DFT results

According to r²SCAN+rVV10, an AlGaAs₂(100) [P4̄m2] [zincblende (110)]/PbZrO₃(001) [Pbam] junction has a work of separation of 1.22 J/m², a shortest nearest-neighbor distance across the interface of 1.77 angstrom and an interface dipole Δ of 2.39 eV. At the r²SCAN+rVV10 with HSE06 band edges level, P-4m2 HgCdTe2(001) [zincblende (100)] on P-3m1 SnSe2(0001) shows an Ev(HgCdTe₂) - Ev(SnSe₂) of 1.17 eV and an Ec(HgCdTe₂) - Ec(SnSe₂) of 0.33 eV. At the r2SCAN level, the GaP/Si(001) heterojunction with Be replacing an interfacial Si atom (0.84×10¹⁴ cm⁻²) shows a solute segregation energy ΔE_seg referenced to a bulk-like site in Si of -1.38 eV. According to r2SCAN, Si(001) contacted by Lu₃Si₅, with segregated Au has an interface energy per unit area of 0.55 J/m².